Simulation summary

1. aqueous-phase Ge–Si bond scission by HF + H₃O⁺ in the SiGe model cluster Ge(OH)₃-SiH₃, 3 extra explicit H2O, [preassociated etchant] = 1 M, associative mechanism: ωB97M-V/C-PCM//B3LYP-D4 (remark: this method missed its lab check) G(reactant complex) − G(separated reactants) at 25 °C 10.9 kJ/mol, free energy of TS1 with respect to the isolated reactants at 25 °C (Ge–F formation with 2 H transfers) 23.2 kJ/mol, free energy of the adduct intermediate relative to the isolated reactants at 25 °C 0.3 kJ/mol, ΔG(TS2, Ge–Si cleavage + 3 H transfers) vs. separated reactants at 25 °C 206.2 kJ/mol, Gibbs free energy change from the separated reactants to the product complex at 25 °C -0.3 kJ/mol
2. the aqueous cleavage of the Ti-O bond of Ti(OSiH3)2(OH)-OSiH3 (a cluster model of a silicate of Ti) by OH⁻, 3 further explicit waters, etchant at 1 mol/L, hydrolysis: ωB97M-V/C-PCM//B3LYP-D4 (remark: this method missed its lab check; includes the metal's uptake of water; the metal may hold too few waters; forms with a further bridge, which can be much lower, were left out) G(reactant complex) − G(separated reactants) at 25 °C -27.5 kJ/mol, Gibbs energy of activation Δ‡G from separated reactants (titanium–oxygen bond cleavage, T = 25 °C) -5.8 kJ/mol, Gibbs free energy change from the separated reactants to the product complex at 25 °C -20.7 kJ/mol
3. aqueous cleavage of the Si-O bond of Si(OH)3-OC(O)CH3 (a cluster model of deposited SiO2) by water, +3 explicit H2O, pure H2O, associative: ωB97M-V/SMD//B3LYP-D4 (remark: this method missed its lab check) G(reactant complex) − G(separated reactants) at 25 °C 8.7 kJ/mol, free energy of the Si–O bond-forming transition state TS1 relative to the isolated reactants at 25 °C 38.1 kJ/mol, free energy of the adduct intermediate relative to the isolated reactants at 25 °C 28.5 kJ/mol, Gibbs free energy change from the separated reactants to the product complex at 25 °C -7.3 kJ/mol
4. hydrolytic cleavage of the germanium–oxygen bond of the GeO₂ model compound Ge(OH)₃-OGe(OH)₃ by H2O in an aqueous medium, no added explicit waters, c(etchant) = 1 mol dm⁻³, adduct-free direct pathway: PBE0-D3(BJ)/SMD//B3LYP-D4 (remark: this method missed its lab check) G(reactant complex) − G(separated reactants) at 25 °C 3.6 kJ/mol, ΔG(TS) relative to separated reactants (Ge–O formation, Ge–O scission, H transfer, 25 °C) 100.2 kJ/mol, Gibbs free energy change from the separated reactants to the product complex at 25 °C 11.0 kJ/mol
5. oxidation of Si(OSiH₃)₂(SiH₃)-H at its Si-H bond by H₂SO₅ in aqueous solution (Si native oxide cluster model), 3 extra waters included explicitly, relative to the preassociated etchant at 1 M, multistep oxidation path: PBE0-D3(BJ)/SMD//B3LYP-D4 (remark: this method missed its lab check) G(reactant complex) − G(separated reactants) at 25 °C 28.1 kJ/mol, free energy of TS1 with respect to the isolated reactants at 25 °C (Si–O formation with 3 H transfers) 86.8 kJ/mol, ΔG of TS2 relative to the separated reactants (H–O formation, Si–H and O–O cleavage, 3 H transfers, 25 °C) 101.6 kJ/mol, Gibbs free energy change from the separated reactants to the product complex at 25 °C -440.0 kJ/mol
6. oxidation of the Ge-H bond of GeH₂(SiH₃)-H (SiGe cluster model) by H₂O₂(aq) with F⁻(aq), 3 additional explicit water molecules, 1 M preassociated etchant, single-step oxidation: ωB97M-V/SMD//B3LYP-D4 (remark: this method missed its lab check) G(reactant complex) − G(separated reactants) at 25 °C 24.9 kJ/mol, Gibbs free energy change from the separated reactants to the product complex at 25 °C -345.2 kJ/mol
7. cleavage of the Si–H bond in Si(SiH₃)₃-H (Si cluster model) by aqueous HF₂⁻, no extra explicit H2O, [etchant] = 1 M, associative mechanism: r2SCAN-D4/SMD//B3LYP-D4 (remark: this method missed its lab check; with so few waters the separated reactants lie too high, so the etchant seems too reactive) G(reactant complex) − G(separated reactants) at 25 °C 23.7 kJ/mol, free energy of the Si–F bond-forming transition state TS1 relative to the isolated reactants at 25 °C 77.3 kJ/mol, free energy of the adduct intermediate relative to the isolated reactants at 25 °C 47.6 kJ/mol, Gibbs free energy of TS2 (Si–H bond cleavage with H transfer) relative to the separated reactants at 25 °C 65.1 kJ/mol, Gibbs free energy change from the separated reactants to the product complex at 25 °C -41.6 kJ/mol
8. aqueous HF + HCl etch step that breaks the Si-O bond of the SiO₂ model cluster Si(OSiH₃)₃-OSiH₃, 3 extra explicit H2O, [preassociated etchant] = 1 M, associative mechanism: r2SCAN-D4/SMD//B3LYP-D4 (remark: this method missed its lab check) G(reactant complex) − G(separated reactants) at 25 °C 36.3 kJ/mol, free energy of TS1 with respect to the isolated reactants at 25 °C (Si–F formation with 2 H transfers) 67.5 kJ/mol, Gibbs free energy of the first intermediate (adduct) relative to the separated reactants at 25 °C 67.7 kJ/mol, ΔG(IM2) relative to isolated reactants (adduct, T = 25 °C) 57.7 kJ/mol, ΔG‡ for Si-O bond cleavage via TS3 measured from the separated reactants at 25 °C 59.4 kJ/mol, Gibbs free energy change from the separated reactants to the product complex at 25 °C 34.6 kJ/mol
9. Si–N bond-breaking reaction between H₃PO₄ and SiF₃-NHSiH₃ (silicon nitride in the cluster approximation) under aqueous conditions, associative path, 1 extra explicit water, 1 M etchant: LC-ωPBE-D3(BJ)/SMD//B3LYP-D4 (remark: this method missed its lab check) G(reactant complex) − G(separated reactants) at 25 °C 22.0 kJ/mol, free energy of the Si–O bond-forming transition state TS1 relative to the isolated reactants at 25 °C 31.0 kJ/mol, Gibbs free energy of the first intermediate (adduct) relative to the separated reactants at 25 °C 6.8 kJ/mol, relative Gibbs energy of TS2 (hydrogen transfer, 25 °C, separated reactants as zero) 18.2 kJ/mol, ΔG(IM2) relative to isolated reactants (adduct, T = 25 °C) -15.9 kJ/mol, ΔG‡ for Si-O bond formation via TS3 measured from the separated reactants at 25 °C -1.7 kJ/mol
10. B–O bond scission by H₃PO₄(aq) in the B(OH)₂-OSi(OH)₃ cluster model of borosilicate glass, no extra explicit H2O, [etchant] = 1 M, associative mechanism: PBE0-D3(BJ)/SMD//B3LYP-D4 (remark: this method missed its lab check) G(reactant complex) − G(separated reactants) at 25 °C -1.9 kJ/mol, Gibbs free energy of the first transition state (B-O bond formation and H transfer) relative to the separated reactants at 25 °C 48.1 kJ/mol, free energy of the adduct intermediate relative to the isolated reactants at 25 °C 46.1 kJ/mol, free energy of the second transition state (B–O bond breaking) relative to the isolated reactants at 25 °C 50.0 kJ/mol, Gibbs free energy change from the separated reactants to the product complex at 25 °C 14.6 kJ/mol
11. rupture by the aqueous HF₂⁻ anion of the silicon-silicon bond in the Si(OSiH₃)(SiH₃)₂-SiH₃ cluster used to model silicon covered by its native oxide, 3 additional explicit water molecules, 1 M etchant, associative mechanism: ωB97M-V/SMD//B3LYP-D4 (remark: this method missed its lab check) G(reactant complex) − G(separated reactants) at 25 °C 31.8 kJ/mol, free energy of TS1 with respect to the isolated reactants at 25 °C (Si–F formation with 2 H transfers) 50.6 kJ/mol, Gibbs free energy of the first intermediate (adduct) relative to the separated reactants at 25 °C 42.3 kJ/mol, Gibbs free energy of the second intermediate (bond cleaved, new group on the central atom) relative to the separated reactants at 25 °C 74.2 kJ/mol, Gibbs free energy change from the separated reactants to the product complex at 25 °C -92.7 kJ/mol
12. cleavage of the Ge–Si bond by aqueous OH⁻ in the Ge(SiH₃)(OH)₂-SiH₃ cluster model of SiGe, 2 additional explicit water molecules, 1 M etchant, associative mechanism: PBE0-D3(BJ)/SMD//B3LYP-D4 (remark: this method missed its lab check) G(reactant complex) − G(separated reactants) at 25 °C 2.2 kJ/mol, Gibbs free energy of the first transition state (Ge-O bond formation and H transfer) relative to the separated reactants at 25 °C 16.8 kJ/mol, Gibbs free energy of the first intermediate (adduct) relative to the separated reactants at 25 °C 19.9 kJ/mol, free energy of the second transition state (Ge–Si bond breaking) relative to the isolated reactants at 25 °C 59.7 kJ/mol, Gibbs free energy of the second intermediate (bond cleaved, new group on the central atom) relative to the separated reactants at 25 °C 54.6 kJ/mol, ΔG‡ for H transfer via TS3 measured from the separated reactants at 25 °C 61.4 kJ/mol
13. cleavage of the Sc–N bond by HCl in water for the ScF₂(H₂O)-NHSc(OH)₂(H₂O) cluster model of ScN, pathway with the new ligand coordinating to the metal first, 3 additional explicit waters, preformed etchant complex at 1 mol/L: ωB97M-V/C-PCM//B3LYP-D4 (remark: this method missed its lab check; includes the metal's uptake of water; the metal may hold too few waters; forms with a further bridge, which can be much lower, were left out) G(reactant complex) − G(separated reactants) at 25 °C -156.0 kJ/mol, free energy of the Sc–Cl bond-forming transition state TS1 relative to the isolated reactants at 25 °C -139.6 kJ/mol, Gibbs free energy of the intermediate (bond intact, new non-water ligand on the metal) relative to the separated reactants at 25 °C -176.3 kJ/mol, free-energy change from the separated reactants to the second transition state (Sc–N bond scission accompanied by hydrogen transfer) at 25 °C -113.9 kJ/mol, Gibbs free energy change from the separated reactants to the product complex at 25 °C -227.6 kJ/mol
14. H₃O⁺-promoted hydrolysis of the Si–N bond of the Si3N4 model cluster Si(OH)₃-NHSiH₃ in water, no extra explicit H2O, [etchant] = 1 M, associative mechanism: ωB97M-V/SMD//B3LYP-D4 (remark: this method missed its lab check; with so few waters the separated reactants lie too high, so the etchant seems too reactive) G(reactant complex) − G(separated reactants) at 25 °C -30.1 kJ/mol, free energy of the adduct intermediate relative to the isolated reactants at 25 °C -27.1 kJ/mol, free energy of the second transition state (Si–N bond breaking) relative to the isolated reactants at 25 °C 22.7 kJ/mol, Gibbs free energy change from the separated reactants to the product complex at 25 °C -88.9 kJ/mol
15. cleavage of the Si–O bond by aqueous OH⁻ in the Si(OSiH₃)F₂-OSiH₃ cluster model of SiO₂, associative path, 1 extra explicit water, 1 M etchant: ωB97M-V/SMD//B3LYP-D4 (remark: this method missed its lab check; with so few waters the separated reactants lie too high, so the etchant seems too reactive) G(reactant complex) − G(separated reactants) at 25 °C 20.9 kJ/mol, free energy of the adduct intermediate relative to the isolated reactants at 25 °C -84.8 kJ/mol, free-energy change from the separated reactants to the second transition state (Si–O bond scission accompanied by hydrogen transfer) at 25 °C -19.8 kJ/mol, Gibbs free energy change from the separated reactants to the product complex at 25 °C -75.2 kJ/mol
16. the aqueous cleavage of the Ga-P bond of Ga(OH)2(H2O)-PH2 (a cluster model of GaP) by H3PO4, no further explicit waters, etchant at 1 mol/L, a path on which the metal first binds the new group: r2SCAN-D4/SMD//B3LYP-D4 (remark: this method missed its lab check; includes the metal's uptake of water; the metal may hold too few waters) G(reactant complex) − G(separated reactants) at 25 °C -42.0 kJ/mol, Gibbs free energy of the first transition state (Ga-O bond formation and H transfer) relative to the separated reactants at 25 °C -27.9 kJ/mol, G_rel of the 1st intermediate (intact bond, new metal-bound group other than H2O, T = 25 °C, referenced to separated reactants) -51.0 kJ/mol, ΔG‡ of TS2 (3 H transfers) measured from the separated reactants at 25 °C -6.6 kJ/mol, ΔG of the second intermediate vs. separated reactants (bond intact, new ligand other than H2O on the metal, 25 °C) -38.6 kJ/mol, Gibbs free energy change from the separated reactants to the product complex at 25 °C -33.1 kJ/mol